Simulation summary

When a neutral Cu interstitial in BaAlGeF (space group P4/nmm) (32-atom cell) is calculated with r²SCAN (remark: doubtful), the net spin moment of the cell is 0.178 μB and the largest spin moment on one atom is 0.013 μB. We ran vdW-DF2 on a sheet of CaPb2O2Cl2 (space group C2/m) (2 layers) and found that its hole mass (harmonic mean over directions) is 2.946 m_e. We ran rev-vdW-DF2 on 1T-TaS2 (space group P-3m1) and found that its density of states within about 0.4 eV of the Fermi level is 0.455 states/eV per atom. We ran PET-MAD-S 1.6 (machine-learned potential) on ordered In0.5Ga1.5NAs (space group #160) and found that its energy of formation is -0.1 eV per atom.